DFT results

GaInS3 (R3c, #161), +1.6% (0001) biaxial strain, out-of-plane dimension fixed
functional: PBE
mean NN distance: 2.453 Å
d_min(S–first shell): 2.412 Å
maximum first-shell bond length around sulfur: 2.726 Å

zinc indate (ZnIn2O4) (Pnma, #62)
functional: PBEsol
cell volume per atom: 13 A^3/atom

InGaAl2P4 (Cm)
functional: r2SCAN
hole effective mass mh* harmonically averaged over directions: 0.321 m_0

ordered In0.75Ga0.25Te0.5Se0.5 (C2, #5), ε_[001] = -0.8%, uniaxial
functional: PBEsol
cell volume per atom: 28 A^3/atom